Calculated properties

Crystal	Theory	Result
CH2CNCH2 adsorbed on Al/Cu-terminated η2-CuAl(001) (axes b < c < a)	rev-vdW-DF2	minimum adsorbate–surface C–Al distance 2.07 Å; minimum adsorbate–surface C–Cu distance 2.01 Å; minimum adsorbate–surface N–Al distance 1.92 Å; length of the C–H bond in the adsorbed state 1.10 Å; carbon–carbon bond length in the adsorbate 1.45 Å; maximum C–N bond distance in the adsorbate 1.46 Å
CH3N(CH3)CH2CH adsorbed on Al-terminated NiAl(100)	rev-vdW-DF2	minimum adsorbate–surface C–Al distance 2.03 Å; minimum adsorbate–surface N–Al distance 2.13 Å; carbon–carbon bond length in the adsorbate 1.52 Å; maximum C–N bond distance in the adsorbate 1.53 Å